First-principles data

formula & system & functional & remark & activation barrier (from the adsorbed state) [eV] & transition-state energy (relative to the separated reactants) [eV] & reverse barrier [eV] & overall barrier (largest rise from any state to a later one) [eV] \\
\hline
otherwise H-terminated Ge(001)-(2×1) & reaction SiF4(g) → SiF3* + F* (dissociative adsorption) at the two atoms of one dimer (bare Ge and bare Ge), in-plane supercell area 2.56 nm² & RPBE//r2SCAN+rVV10 & r2SCAN+rVV10 missed its lab check on barriers & 0.71 & 0.95 & 1.04 & 0.95 \\